DFT results

* a-GaZnO (Ga:Zn = 5:1), Ga atom (bonded to 5 O; 2.80 Å from the defect) at interstitial H (charge -1; as a hydroxyl; nearest metals Ga at 2.4 Å, Ga at 2.6 Å, Ga at 2.6 Å, Ga at 2.8 Å and Zn at 2.8 Å): HSE06 on r2SCAN geometries (remark: such values missed their lab check; a learned potential made the glass; it may ionize in a larger cell; metals trap two of the electrons, and in HSE06 such forms are almost never as stable as charge +1; includes a lasting rearrangement of the glass) quadrupole coupling C_Q of ⁷¹Ga -22.9 MHz
* a-InGaZnO (In:Ga:Zn = 2:1:2), Ga atom (with a share of the trapped electrons; neighbours O at 1.90, 1.93, 1.93 and 2.11 Å; nearest metal Zn at 2.52 Å; 1.67 Å from the defect) at an O vacancy (charge 0; the missing O was bonded to 1 In, 1 Ga and 2 Zn; nearest metals Zn at 1.5 Å, Ga at 1.7 Å, In at 1.9 Å, Zn at 2.6 Å and Zn at 3.6 Å): HSE06 on r2SCAN geometries (remark: such values missed their lab check; a learned potential made the glass) quadrupole coupling C_Q of ⁷¹Ga 12.1 MHz, field-gradient asymmetry η 0.77
* amorphous InGaZnO4 of low density (5.53 g/cm³), Ga atom (bonded to 4 O; 2.77 Å from the defect) at interstitial H (charge +1; as a hydroxyl; nearest metals Ga at 2.4 Å, In at 2.7 Å, Ga at 2.8 Å, Zn at 2.9 Å and In at 3.5 Å): HSE06 on r2SCAN geometries (remark: such values missed their lab check; a learned potential made the glass) quadrupole coupling C_Q of ⁷¹Ga 13.7 MHz
* a-InGaO (In:Ga = 1:5), Ga atom (bonded to 4 O; 3.94 Å from the defect) at an O vacancy (charge 0; the missing O was bonded to 1 In and 2 Ga; nearest metals In at 1.5 Å, Ga at 1.8 Å, Ga at 2.5 Å, Ga at 3.4 Å and Ga at 3.7 Å): LAK on r2SCAN geometries (remark: such values missed their lab check; a learned potential made the glass) quadrupole coupling C_Q of ⁷¹Ga 14.0 MHz
* a-InGaZnO (In:Ga:Zn = 1:1:4), Ga atom (neighbours O at 1.83, 1.89, 2.01 and 2.16 Å; H at 1.58 Å; nearest metal In at 2.90 Å; 1.58 Å from the defect) at an O vacancy holding one H (charge +1; as H on metal; the missing O was bonded to 1 Ga and 3 Zn; nearest metals Ga at 1.7 Å, Zn at 1.9 Å, Zn at 2.5 Å, Zn at 2.6 Å and Zn at 3.2 Å): r2SCAN (remark: such values missed their lab check; a learned potential made the glass; includes a lasting rearrangement of the glass) quadrupole coupling C_Q of ⁷¹Ga -20.7 MHz, field-gradient asymmetry η 0.85
* a-InGaZnO (In:Ga:Zn = 1:2:1), Ga atom (bonded to 5 O; to 4 O without the defect; 2.85 Å from the defect) at an O vacancy holding one H (charge +1; as H on metal; the missing O was bonded to 1 In and 2 Ga; nearest metals Ga at 1.9 Å, In at 2.0 Å, Ga at 2.9 Å, In at 3.1 Å and Zn at 3.3 Å): HSE06 on r2SCAN geometries (remark: such values missed their lab check; a learned potential made the glass; includes a lasting rearrangement of the glass) quadrupole coupling C_Q of ⁷¹Ga 20.1 MHz
* a-InGaO (In:Ga = 1:1), Ga atom (bonded to 4 O; to 5 O without the defect; 3.03 Å from the defect) at interstitial H (charge +1; as a hydroxyl; nearest metals In at 2.7 Å, In at 2.7 Å, In at 2.7 Å, Ga at 3.0 Å and In at 3.3 Å): r2SCAN (remark: such values missed their lab check; a learned potential made the glass) quadrupole coupling C_Q of ⁷¹Ga -16.7 MHz, field-gradient asymmetry η 0.58
* amorphous Ga2O3, Ga atom (bonded to 4 O; 3.93 Å from the defect) at an O vacancy holding one H (charge -1; as H on metal; the missing O was bonded to 4 Ga; nearest metals Ga at 1.9 Å, Ga at 2.1 Å, Ga at 2.2 Å, Ga at 2.3 Å and Ga at 3.2 Å): r2SCAN (remark: such values missed their lab check; a learned potential made the glass; metals trap two of the electrons, and in HSE06 such forms are almost never as stable as charge +1) quadrupole coupling C_Q of ⁷¹Ga 12.4 MHz, field-gradient asymmetry η 0.52
* amorphous In-Ga-Zn oxide (In:Ga:Zn = 1:3:2), Ga atom (bonded to 4 O at 1.81 to 1.92 Å), defect-free, quenched sample 1: HSE06 on r2SCAN geometries (remark: such values missed their lab check; a learned potential made the glass) quadrupole coupling C_Q of ⁷¹Ga -15.1 MHz
* a-InGaZnO (In:Ga:Zn = 1:4:1), Ga atom (bonded to 4 O; 3.72 Å from the defect) at an O vacancy holding one H (charge +1; as H on metal; the missing O was bonded to 3 Ga; nearest metals Ga at 1.8 Å, Ga at 2.0 Å, Ga at 2.2 Å, Ga at 3.1 Å and Zn at 3.1 Å): LAK on r2SCAN geometries (remark: such values missed their lab check; a learned potential made the glass; the sign means little, as η is near 1) quadrupole coupling C_Q of ⁷¹Ga -27.0 MHz
* amorphous In-Ga-Zn oxide (In:Ga:Zn = 2:2:1), Ga atom (bonded to 4 O; 3.23 Å from the defect) at interstitial H (charge +1; as a hydroxyl; nearest metals Ga at 2.3 Å, Zn at 2.6 Å, Ga at 2.9 Å, In at 3.1 Å and Ga at 3.2 Å): HSE06 on r2SCAN geometries (remark: such values missed their lab check; a learned potential made the glass; includes a lasting rearrangement of the glass) quadrupole coupling C_Q of ⁷¹Ga 23.4 MHz
* amorphous In-Ga-Zn oxide (In:Ga:Zn = 2:3:1), Ga atom (bonded to 4 O; 2.89 Å from the defect) at an O vacancy holding one H (charge +1; as H on metal; the missing O was bonded to 1 In and 2 Ga; nearest metals Ga at 1.8 Å, In at 2.2 Å, Ga at 2.9 Å, Ga at 3.4 Å and Ga at 3.6 Å): r2SCAN (remark: such values missed their lab check; a learned potential made the glass; includes a lasting rearrangement of the glass) quadrupole coupling C_Q of ⁷¹Ga -14.0 MHz, field-gradient asymmetry η 0.83
* a-InGaZnO (In:Ga:Zn = 1:3:6), Ga atom (bonded to 4 O; 3.73 Å from the defect) at an O vacancy holding two H (charge +2; as one H on metal and a hydroxyl; the missing O was bonded to 1 Ga and 3 Zn; nearest metals Ga at 1.8 Å, Zn at 2.1 Å, Zn at 2.3 Å, Zn at 2.8 Å and Zn at 3.3 Å): LAK on r2SCAN geometries (remark: such values missed their lab check; a learned potential made the glass; the structure isn't a minimum in HSE06) quadrupole coupling C_Q of ⁷¹Ga 11.0 MHz
* a-InGaZnO (In:Ga:Zn = 4:2:3), Ga atom (bonded to 4 O at 1.79 to 1.94 Å), quenched sample no. 6, free of defects: HSE06 on r2SCAN geometries (remark: such values missed their lab check; a learned potential made the glass; the sign means little, as η is near 1) quadrupole coupling C_Q of ⁷¹Ga -27.2 MHz
* a-InGaZnO (In:Ga:Zn = 2:1:1), Ga atom (with a share of the trapped electrons; neighbours O at 1.83, 1.87 and 1.89 Å; nearest metal In at 2.62 Å; 4.23 Å from the defect) at interstitial H (charge -1; as a hydroxyl; nearest metals In at 2.8 Å, In at 2.8 Å, In at 2.9 Å, In at 3.0 Å and In at 3.1 Å): HSE06 on r2SCAN geometries (remark: such values missed their lab check; a learned potential made the glass; it may ionize in a larger cell; metals trap two of the electrons, and in HSE06 such forms are almost never as stable as charge +1; includes a lasting rearrangement of the glass) quadrupole coupling C_Q of ⁷¹Ga 14.8 MHz, field-gradient asymmetry η 0.57
* amorphous In-Ga-Zn oxide (In:Ga:Zn = 3:1:1), Ga atom (bonded to 4 O at 1.80 to 1.90 Å), defect-free, quenched sample 3: r2SCAN (remark: such values missed their lab check; a learned potential made the glass) quadrupole coupling C_Q of ⁷¹Ga -15.5 MHz, field-gradient asymmetry η 0.70